Calculated properties

Calculations on the point defect Ti_{i} in aluminum nitride (charge state +2, 2 unpaired electrons) with DFT-PBEsol yield a smallest eigenvalue of the on-site force-constant matrix of Ti of 21.1 eV/Å², a middle eigenvalue of the on-site force-constant matrix of Ti of 25.0 eV/Å² and a largest eigenvalue of the on-site force-constant matrix of Ti of 25.3 eV/Å².